According to PBE, cubic NaCuZn2H6 in Fm-3m (remark: doubtful: the cell and its end members may not have kept one structure) has an enthalpy of mixing ΔH_mix from the Pm-3m end members NaZnH3 and CuZnH3 of 4.928 meV/atom.